Computed values

MgZn3Se4 (I-42m, no. 121), (102) slab
functional: r2SCAN+rVV10
surface energy per unit area: 0.56 J/m2

Cr3CN2 (P-62m, no. 189)
functional: r2SCAN
net magnetic moment μ: 0.21 μB per atom

Ta16B15 (C2, no. 5)
functional: r2SCAN
ρ × λ: 28.7 10⁻¹⁶ Ω m²
resistivity–mean free path product along the most favorable axis: 21.6 10⁻¹⁶ Ω m²
ρλ along the worst axis: 41.2 10⁻¹⁶ Ω m²
current spin polarization P (majority minus minority): 0.00 %

V2WO8 (Cm, no. 8)
functional: DD-r2SCANH with spin-orbit coupling
calculated energy band gap: 3.01 eV

Sr4Zn4Sn19 (I-43m)
functional: r2SCAN
G: 17 GPa
E-modulus: 44 GPa

SrPb4Te5 (I4/m, no. 87)
functional: r2SCAN
r2SCAN electronic dielectric constant: 16.58

CsB2As4 (I222, no. 23)
functional: HSE06
E_form: -0.22 eV/atom

Ga3AlO6 (R-3, no. 148)
functional: r2SCAN
E_form: -2.37 eV/atom

TlLaSe2 (R-3m)
functional: r2SCAN
E_form: -1.67 eV/atom

Ti2Co2SnTe (P-4m2), (113) surface, no spin
functional: r2SCAN+rVV10
surface energy per unit area: 2.23 J/m2

FeAl(BO3)2 (R-3), start: r²SCAN
functional: DFT (r2SCAN)
starting DFT (r2SCAN) gap for G0W0: 1.91 eV

YCo3O6 (Cmcm, no. 63)
functional: r2SCAN
G: 85 GPa
E-modulus: 219 GPa

AuS (C2/m)
functional: Meep, on r2SCAN with the gap of HSE06
ER of the wire-grid polarizer (WGP) at 193 nm: 30.1 dB
WGP transmission T (λ = 193 nm): 27 %

BeGeP2 (Pna21, no. 33), (110) slab
functional: r2SCAN
remark: may be polar
surface energy per unit area: 1.04 J/m2

Ti2TaB4 (Imm2), (110) surface
functional: r2SCAN
electron work function: 4.25 eV

CdBe5Se6 (P21, no. 4), (10-2) slab
functional: r2SCAN
surface energy per unit area: 0.40 J/m2